compound & space group & case & theory & result \\
\hline
SrHfAs₂ & R3̄m & - & r2SCAN+rVV10 & magnetic moment per atom 0.00 μB/atom \\
Ni2Ir2Cu & C2/m & - & r2SCAN+rVV10 & modulus of rigidity (G) 108 GPa; E 286 GPa \\
MgZnB₂₄C₄ & Imm2 & temperature: 300 & r²SCAN & c-axis κ_lat at room temperature from first-principles Boltzmann transport (r²SCAN) 22.96 W/m·K; r2SCAN isotope effect P = (κ_pure − κ_nat)/κ_nat on the lattice thermal conductivity at room temperature 20.9 % \\
CsInBiSb₃ & Pnma & - & r2SCAN+rVV10 & bulk modulus B 23 GPa \\